Computed values

ωB97M(2) with measured sublimation enthalpies run on reaction 1/2 [RhCl(PF3)2]2(g) + 1/3 AlH3(N(CH3)3)(g) → Rh(s) + 1/3 AlCl3(g) + 1/3 N(CH3)3(g) + 2 PF3(g) + 1/2 H2(g) (remark: the same calculation in ωB97M-V missed its lab check) finished: reaction enthalpy at 298 K = 0.10 eV
optB88-vdW//r2SCAN+rVV10 run on bare ruthenium(0001), reaction toluidine → C7H8N* + H* (by C-H scission; toluidine = p-toluidine), in-plane cell area 1.01 nm² (remark: r2SCAN+rVV10 missed its lab check on barriers) finished: reaction barrier from the adsorbed state = 0.86 eV, ETS − E(separated reactants) = -2.00 eV
HSE06-D3(BJ) on r2SCAN+rVV10 geometries run on one NO molecule on a defect-free, unsupported hexagonal SiO2 bilayer membrane (remark: r2SCAN+rVV10 missed its lab check on the few such cases measured) finished: adsorption energy (in its physisorption well on the way out, negative if bound) = -0.118 eV, adsorption energy (in its physisorption well on the way in, negative if bound) = -0.093 eV, energy at the in-pore minimum relative to the free gas = 0.054 eV
HSE06 on r2SCAN geometries run on non-crystalline InGaZnO4, O atom (bonded to 2 Ga and 1 Zn; 3.24 Å from the defect) at an O vacancy holding one H (charge +1; as H on metal; the missing O was bonded to 1 In, 1 Ga and 2 Zn; nearest metals Ga at 1.9 Å, In at 2.3 Å, Zn at 2.6 Å, Zn at 3.1 Å and In at 3.6 Å) (remark: such values missed their lab check; a learned potential made the glass; includes a lasting rearrangement of the glass) finished: C_Q(¹⁷O) = 5.99 MHz
r2SCAN-D4/SMD//B3LYP-D4 run on wet chemical oxidation of the Si-Si bond of SiH(SiH3)2-SiH3 (Si cluster model) with aqueous HOCl, one-step oxidation pathway at c_etchant = 1 M, model with 3 additional explicit H₂O (remark: this method missed its lab check) finished: largest free energy barrier at 25 °C measured from the reactants or any preceding minimum = 67.0 kJ/mol, log10(k_Eyring/s⁻¹) per bond at 25 °C with 1 mol/L etchant = 1.1
r2SCAN + T-matrix and Boltzmann transport run on GaAs, lithium-on-gallium substitution, 1E20 defects/cc, defect charge -2, free-carrier scattering off (remark: this method missed its lab check on dopants that give free carriers; the change in the bonds probably reaches beyond the atoms calculated) finished: LTC at room temperature with the defect modelled solely by its mass difference ΔM = 34.7 W/mK
r2SCAN+rVV10//rev-vdW-DF2 run on Al(CH3CH(CH2)CH3)2F adsorbed on Al/Rh-terminated RhAl(110) (remark: the same calculation in rev-vdW-DF2 missed its lab check) finished: adsorption energy E_ads (negative = bound) = -2.40 eV, E_f (vs. Al(s), CH4(g), HF(g), H2(g)) = 2.02 eV
r2SCAN on r2SCAN+rVV10 geometries run on clean (111) surface of iridium, C atom (in C8H13Pt; bonded to 3 H and C) of the adsorbed product of the step Pt(MeCp)Me3 → Pt(MeCp)Me2* + Me*, adsorbate coverage of 0.98 per nm² (remark: the product may have lower forms) finished: ground-state q_Bader(C) = -0.05 e, atoms-in-molecules (AIM) charge on C with the core vacancy present and its charge counted = -1.14 e, Bader electrons gained by the adsorbate upon core-hole creation (overestimates the charge transfer) = 0.70
detailed balance with unit sticking on r2SCAN+rVV10//rev-vdW-DF2 run on HCl* on Mo(110) (remark: the same calculation in rev-vdW-DF2 missed its lab check on binding energies; some starts fell apart, so it may be short-lived) finished: desorption rate constant at 200 °C, log10(k/s⁻¹) = 9.8, desorption rate constant at 300 °C, log10(k/s⁻¹) = 10.4, desorption rate constant at 400 °C, log10(k/s⁻¹) = 10.9
ωB97M-V//r2SCAN+rVV10 run on otherwise hydrogen-covered (0001) face of 4H-SiC with bilayer steps, reaction BH2* → BH* + H* (decomposition of an adsorbed fragment; the group's H moves to a surface C atom that is two bonds from its site) at two neighbouring atoms of a step's edge (C-BH2 and bare C), in-plane supercell area 2.62 nm² (remark: not checked against measurements; other bonds change too) finished: energy of reaction = -0.60 eV
LAK on r2SCAN geometries run on amorphous In-Zn oxide (In:Zn = 1:3), Zn atom (bonded to 4 O; 2.46 Å from the defect) at an O vacancy (charge 0; the missing O was bonded to 1 In and 3 Zn; nearest metals Zn at 1.4 Å, Zn at 1.8 Å, In at 2.0 Å, Zn at 2.5 Å and Zn at 3.1 Å) (remark: such values missed their lab check; a learned potential made the glass; the structure isn't a minimum in HSE06; the sign means little, as η is near 1) finished: ⁶⁷Zn NQCC (C_Q) = 15.4 MHz
PBEsol run on anatase polymorph of TiO2 with 1 Al and 1 Ta incorporated substitutionally at Ti sites for every 8 formula units, most stable configuration found, cell and ions fully relaxed, P-42m symmetry (remark: not checked against measurements) finished: softest optical mode frequency at Γ (24 atoms per cell, LO-TO splitting not included) = 68 1/cm, highest zone-centre optical phonon frequency in the 24-atom cell without LO-TO splitting = 845 1/cm
r2SCAN+rVV10 run on freestanding HfO2 membrane with (011) faces and 8 cation layers, derived from the polar oIII polymorph (Pca2_1), P ∥ c, 1 × (O → 2 Cl) per face, 37 Å² cell (remark: not checked against measurements; it may have no barrier to the lower form; only metastable) finished: normalised mid-film polar displacement δ/δ_bulk along the bulk displacement direction = 46 %, absolute in-plane polar displacement of the cations with respect to the anions at mid-film = 0.130 Å, out-of-plane cation displacement relative to the anions at the slab centre (towards the positive face) = 0.057 Å
r²SCAN run on amorphous ternary oxide containing indium and zinc in a mole ratio of 2 to 1, O atom (bonded to 3 In and 1 Zn; 3.42 Å from the defect) at interstitial H (charge +1; as a hydroxyl; nearest metals In at 2.6 Å, In at 2.6 Å, Zn at 2.7 Å, Zn at 2.8 Å and Zn at 3.0 Å) (remark: not checked against measurements; a learned potential made the glass; includes a lasting rearrangement of the glass; without the cell's charged background, about 0.2 eV higher per unit of positive charge; with the core hole its sign may differ) finished: initial-state O 1s core-level binding energy shift relative to the O average in the defect-free film = 0.05 eV, initial-state O 1s core-level binding energy shift relative to the same atom in the defect-free structure = 0.22 eV
r²SCAN run on amorphous phase of In-Ga-Zn-O with 4:1:1 cation stoichiometry, O atom (bonded to 3 In; 3.02 Å from the defect) at interstitial H (charge +1; as a hydroxyl; nearest metals Zn at 2.5 Å, In at 2.6 Å, Ga at 2.6 Å, In at 2.7 Å and In at 3.0 Å) (remark: such values missed their lab check; a learned potential made the glass) finished: C_Q(¹⁷O) = 3.20 MHz, EFG asymmetry parameter η = 0.56
PBEsol run on CuAl2 in I4/mcm, randomly located oxygen interstitial defects (O_i), 11.9 for every 100 atomic sites of the perfect crystal (remark: a cell changed shape, which a film might not allow) finished: closest O···O contact = 4.38 Å, minimum interatomic distance r_min for O-Cu pairs = 3.07 Å, minimum interatomic distance r_min for O-Al pairs = 1.87 Å, closest Cu···Cu contact = 2.34 Å, minimum interatomic distance r_min for Cu-Al pairs = 2.47 Å, closest Al···Al contact = 2.61 Å
HSE06 (relaxed in HSE06) run on single H2O inserted into amorphous In-Ga-Zn oxide (5:1:6 cation ratio) as an intact molecule or an OH pair, at a site beside a void where it rests at charge 0 as two hydroxyls, with O bonded to Zn at 2.06 Å, In at 2.23 Å, In at 2.42 Å, and O bonded to Zn at 1.93 Å, Zn at 1.98 Å, Zn at 2.13 Å (remark: a learned potential made the glass; not checked against measurements, and a related check on crystals missed; one site in one model) finished: energy of two hydroxyls relative to the intact molecule = -1.10 eV
ωB97M-V//ωB97X-D3(BJ) run on Cl atom elimination from Mo(O)HCl upon gas-phase electron capture to leave the Mo(O)H⁻ anion (remark: not checked against measurements; a ground state's spin is unsure) finished: Eth (thermochemical, 0 K) = 3.49 eV
harmonic transition-state theory on r2SCAN+rVV10//rev-vdW-DF2 run on loss of a C atom from CH2C* to the Si-terminated NbSi2(10-12) surface, leaving CH2* + C* (remark: the same calculation in rev-vdW-DF2 missed its lab check on barriers) finished: log10(k1/s⁻¹), forward step, T = 200 °C = 0.1, log10(k1/s⁻¹), forward step, T = 300 °C = 2.3, log10(k1/s⁻¹), forward step, T = 400 °C = 3.9, log10 of the backward rate constant in site⁻¹ s⁻¹ at 300 °C and unit coverages = 4.9
r2SCAN+rVV10 run on otherwise H-covered Si(001)-2×1 with unrebonded SB steps, reaction SiH3Cl(g) → SiH2Cl* + H* (dissociative adsorption) at two neighbouring atoms of a step's edge (bare Si and bare Si), 4.73 nm² cell finished: new Si-Si bond length in the product = 2.34 Å, interatomic distance of the newly created H-Si bond in the reaction product = 1.49 Å
DD-r2SCAN run on cubic diamond (C), substitutional silicon atom, energetically preferred configuration in each charge state finished: isotropic elastic dipole in charge state 0 (positive for lattice expansion) = 26.1 eV
transition-state theory on RPBE with r2SCAN+rVV10's prefactor run on a single Cu adatom at a close-packed step, with Ni in every second site of its edge, of Cu(100) (remark: the same calculation in r2SCAN+rVV10 missed its lab check on barriers; the added element's arrangement is assumed) finished: step-down hop rate per path at 25 °C = 160 s⁻¹, step-down hop rate per path at 100 °C = 19000 s⁻¹, step-down hop rate per path at 250 °C = 4.6e+06 s⁻¹, step-down hop rate per path at 400 °C = 9.7e+07 s⁻¹
RPBE//rev-vdW-DF2 run on the reaction AlH(CH3)2Cl* → AlH(CH3)Cl* + CH3* on Al/Sc-terminated Al3Sc(111) finished: reaction barrier measured from the adsorbed reactant = 0.92 eV
ωB97M-V//r2SCAN+rVV10 run on F-terminated wurtzite ZnO(10-10) with 11.9 F/nm², reaction ZnH2* → Zn vacancy + ZnH2(g) at a top Zn atom (originally bonded to 4 F and 1 O), 1.34 nm² slab cell (remark: not checked against measurements; a state may be metastable; the surface is metastable, as it has a lower form) finished: desorption energy (E_des) of the etch product = 1.84 eV
ωB97M-V//ωB97X-D3(BJ) run on the gas-phase dissociative ionization e⁻ + GeClBr2 → GeBr2 + Cl⁺ + 2 e⁻ (remark: not checked against measurements) finished: Eth (thermochemical, 0 K) = 14.99 eV
optB88-vdW//r2SCAN+rVV10 run on amorphous Si3N4 with 4.3 NH2 and 4.3 NH per nm², reaction N-H* + MoOF4 → N-MoOF3* + HF at a full inhibitor layer of acetic acid (bound by AcOH + NH2* → C2H3O2* + NH3; 4.3 per nm²), 1.16 nm² cell (remark: not checked against measurements; a structure isn't fully relaxed; from a constrained structure, not a true saddle; its edge-sharing tetrahedra may be unusually reactive; one patch of a glass that a learned potential made; the slab has a lower form) finished: ETS − E(separated reactants) = 0.07 eV, reaction barrier from the adsorbed state = 1.36 eV, shift of the transition-state energy by the inhibitor, inhibited less uninhibited surface, each at its best site = 0.81 eV
ωB97M-V//PBE0-D3(BJ) run on gas-phase reaction SiH3OCH(CH3)2 → CH3C(CH3)O + SiH4 (remark: this method missed its lab check on main-group barriers) finished: activation enthalpy at 298 K (one step) = 277.3 kJ/mol
PBEsol (partly with r2SCAN force constants) + T-matrix and Boltzmann transport run on Ge, substitutional vanadium atom, 300 K, defect conc. 1E20/cm3, q = -1, 2 unpaired e⁻, relaxation-time approx., excl. free-carrier scattering (remark: the same calculation in r2SCAN missed its lab check on dopants that give free carriers; leaves out scattering by the defect's spin or reorientation; from a small supercell, whose images affect the defect strongly; the host's gap nearly or wholly closes in this functional) finished: frequency below which phonons carry 50% of the heat = 0.95 THz, phonon mean free path at 50% cumulative thermal conductivity = 610 nm
ωB97M-V/SMD//B3LYP-D4 with no outer waters run on the aqueous equilibrium [Mn(H2O)6]²⁺ + C3H4N2 ⇌ [Mn(C3H4N2)(H2O)5]²⁺ + H2O, ligand, in any protonation state: imidazole (remark: this method missed its lab check; the method's mean absolute error on like measurements is 8.1 log units) finished: log10 of the complex formation constant at 25 °C = 1.9, standard Gibbs free energy of reaction at 25 °C = -10.9 kJ/mol
r2SCAN+rVV10 run on OH-terminated a-WO3 (4.1 OH/nm²) as a model for tungsten native oxide, reaction O-H* + butanal → O-(butanal·H)*, in-plane cell area 1.46 nm² (remark: not checked against measurements; one patch of a glass that a learned potential made) finished: ΔE, separated reactants → adsorbed products = -0.79 eV
PBE0-D3(BJ)//ωB97X-D3(BJ) run on unimolecular decomposition of GeHF3(g) to GeF3(g) and H(g) (remark: not checked against measurements) finished: bond strength (BDE, 0 K) = 3.47 eV
r2SCAN-D4//ωB97X-D3(BJ) run on unimolecular decomposition of IrS2(g) to IrS(g) and S(g) (remark: not checked against measurements) finished: bond strength (BDE, 0 K) = 4.42 eV